First-principles data

hydroxylated α-Al2O3(0001), with 5.1 terminal OH and 5.1 bridging OH per nm², recoil ejection of OH from the surface, whole OH group kicked along the outward surface normal, 1 O–Al bond to the surface, group's O atom 0.61 Å below the topmost atom, 1.37 nm² cell, 0 K | r²SCAN (remark: not checked against measurements) | ΔE for removal of neutral OH to infinity (all atoms frozen): 5.92 eV